Calculated properties

formula & case & method & remark & result \\
\hline
Ru(0001) with 4.0×10¹⁴ cm⁻² F adsorbed on the terrace & etch step *RuF3 + *F → RuF4(g) (the Ru is an adatom, and takes F from the terrace), lateral cell area of 1.01 nm² & RPBE//r2SCAN+rVV10 & not checked against measurements; the open-shell product is less sure & energy change of reaction through to fully separated products 2.79 eV \\
MoHCl3* + H* → MoCl3* + H2* on Mo(110) & - & rev-vdW-DF2 & this method puts whole depositions too far uphill & reaction energy with each species adsorbed separately 1.50 eV \\